{"formula": "AlSbO3", "sg": "#160", "xc": "G₀W₀@r2SCAN", "calculated smallest vertical QP gap minus fundamental QP gap (G₀W₀ without e–h interaction) [eV]": 0.00}
{"formula": "Cu2ZnGeTe2S2", "sg": "C2", "case": "(100) surface", "xc": "r2SCAN+rVV10", "VBM depth below vacuum [eV]": 4.79}
{"formula": "SrAg9Zn2", "sg": "#141", "xc": "r2SCAN", "net spin moment [μB per atom]": 0.00}
{"formula": "(103)-oriented In5Bi3 surface", "sg": "#140", "xc": "r2SCAN+rVV10", "workfunction [eV]": 4.19}